DFT results

crystal; space group; theory; result
monoclinic Mo3W2V2; No. 12; r2SCAN meta-GGA; "nearest-neighbour bond length d(V–W) 2.65 angstrom; nearest-neighbour bond length d(V–Mo) 2.66 angstrom; nearest-neighbour Mo–Mo distance 2.70 angstrom"
MoC4O4F6; P-1; r2SCAN+U+rVV10; "F 2p PDOS per atom integrated over occupied states 5.2; band center ε_2p − E_VBM of occupied F states -6.12 eV"